Calculated properties

formula, space group, system, theory, theoretical E_g (direct) [eV]
Cd2HgZnSe4, P3m1, -, DD-RSH-CAM, 1.345
cubic spinel cadmium indate, -, +2% biaxial strain in the (110) plane, LDA (VWN), 0.849
SnPbSi2O8, Cmmm, -, HSEsol, 2.710
ordered HgBr1.5I0.5, Cm, at 1 GPa, HSE06+D3, 2.767